Be impurity at the Σ9 (114)[1-10] symmetric tilt grain boundary in body-centered cubic Mo, most stable site, solute coverage of 1 atom per 0.84 nm² by r2SCAN → d_min(Be-Mo) at the Be solute 2.50 angstrom, Be solute charge from Bader analysis 0.72 e, Voronoi volume of the Be solute 13.6 Å^3